Calculated properties

Q: What does HSE06 give for a vacant O site with fluorine introduced, located close to where amorphous Al2O3 meets the (001) face of bixbyite In2O3 (1.9 Å from interface 1 on the amorphous Al2O3 side) (remark: one site in one model; includes a wider rearrangement of the stack; a lower structure may be missing; not checked against measurements)?
A: The binding energy (positive if bound) relative to interstitial F 5.2 Å into the amorphous Al2O3 (Fermi level at the VBM of bixbyite In2O3) is 1.05 eV.